Simulation summary

monoclinic Ba2Au2Zn in C2/m, -0.8% biaxial strain in the (001) plane by HSE03 -> calculated bandgap energy 0.00 eV
tetragonal Ba4Ti3O10 in I4/mmm, on the lattice of Ba4Ge3O10 by GGA-PBEsol -> calculated bandgap energy 1.84 eV
monoclinic RbLiCuAs in P2_1/m, +3% biaxial strain in the (001) plane, other dimensions held by vdW-DF-cx -> calculated bandgap energy 0.66 eV
monoclinic Cd5SSeTe3 in Cm by HSE -> calculated bandgap energy 1.21 eV
triclinic C50H60N4S2 in P-1, at 4 GPa by PBE0 -> calculated bandgap energy 1.77 eV
calcium ferrite-type CaAl2O4 in Pnma, +1.5% biaxial strain in the (001) plane by r²SCAN -> calculated bandgap energy 5.56 eV
cubic La2Au6In in Fm-3m by HSE12 -> calculated bandgap energy 0.00 eV
Sc4Pd3Zn in P4/mmm by HSE -> calculated bandgap energy 0.00 eV
monoclinic GeBiSbSe4 in Pm, Pm order with 56% unlike pairs by HSE -> calculated bandgap energy 0.40 eV
Fe2Si in P-3m1, -0.8% uniaxial strain along [0001] by GGA-PBEsol -> calculated bandgap energy 0.00 eV
tetragonal Cd3Hg2S3Te2 in I-4m2 by HSE -> calculated bandgap energy 0.72 eV
trigonal PbNi2Br6 in P-31m by GW (G0W0@HSE06) -> calculated bandgap energy 4.56 eV
tetragonal Fe2Pd3Au in P4/mmm, spins alternating (100) planes by r²SCAN -> calculated bandgap energy 0.00 eV
orthorhombic Ta3Ti2W3 in Immm, +1.6% uniaxial strain along [001], other dimensions held by BLYP -> calculated bandgap energy 0.00 eV
Rb2CdSiTe4 in I-42m by HSE -> calculated bandgap energy 2.06 eV
cubic Cs2ThBr6 in Fm-3m by r2SCAN+SOC -> calculated bandgap energy 4.27 eV
Mo2SSe3 in Pmm2 by HISS -> calculated bandgap energy 1.21 eV
Mg2Pb2SbPAs2 in P1 by r2SCANh -> calculated bandgap energy 0.56 eV
monoclinic TiMn2Te6 in C2/m, +3% shear strain between [010] and [001] by rev-vdW-DF2 -> calculated bandgap energy 0.00 eV
monoclinic C8H18N4O6 in P2_1/c, at 2 GPa by rVV10 -> calculated bandgap energy 3.38 eV
monoclinic Hf2ZrSnTe6S2 in P2/m by HSE -> calculated bandgap energy 0.00 eV
tetragonal MoCr7 in I4/mmm, at 6 GPa by GGA-PBEsol -> calculated bandgap energy 0.00 eV
orthorhombic YMnFeSi2 in F222, at 3 GPa by SOGGA -> calculated bandgap energy 0.00 eV
36H-SiC in P3m1, -2.25% biaxial strain in the (0001) plane by HSE (remark: doubtful: the cell may not be fully relaxed) -> calculated bandgap energy 2.58 eV [lab value: unstrained SiC (6H, P63mc): band gap 3.02 eV (298 K)]